Calculated properties

With r2SCAN, we obtain for thallium hexafluorophosphate in R3̄m ((0001) in-plane biaxial strain of -0.8%) a calculated band gap of 6.57 eV.

With HSE06, we obtain for ZnNi2In in Pmm2 (on the lattice of ZnPt2In) a calculated band gap of 0.00 eV.

Calculations on TiRuCoP2 in I-4m2 with HISS+SOC yield a calculated band gap of 0.00 eV.

With HISS, we obtain for CuAuF₆ in R3̄ ([0001]–[112̄0] shear strain: +1.5%) a calculated band gap of 0.83 eV.